DFT results

Calculations on ruthenium thermal ALD on Ru(0001), precursor RuCl4, second reactant O2, third reactant H2 (doses: 10 Pa for 2 s then 100 Pa for 10 s then 100 Pa for 10 s, with 5 s purges) with a mean-field microkinetic model on optB88-vdW//rev-vdW-DF2 (worse than guessing on published processes) (remark: this model missed its lab check; self-limited growth) yield a net GPC (Ru, 200 °C) of 0.50 atoms/nm².